Calculated properties

1. tetragonal Li2 O4 P1 Tl1 (No. 121): r²SCAN+D4 ΔH_f -2.19 eV per atom